According to r2SCAN, In substituting for Ga (site 3 of 3) in Ga5AlN5As in P3 (6.67% In) has a photon energy at which the absorption coefficient reaches 10 μm⁻¹ of 3.441 eV, a reflectance at 589 nm of 21.93 %, a n(589 nm) of 2.756, an imaginary part of the refractive index at 589 nm of 0.120, a n(193 nm) of 2.572 and an imaginary part of the refractive index at 193 nm of 1.724.
According to SG4, a (100)-oriented tetragonal CuGa2LaMg surface in #119 (6.4 Å thin film) has an electron work function of 3.40 eV.